PET-OMat-S (machine-learned potential) predicts that Be2SnSiAs4 (I-4) (remark: without LO-TO splitting) has a highest-frequency Γ mode without LO–TO splitting of 548 1/cm.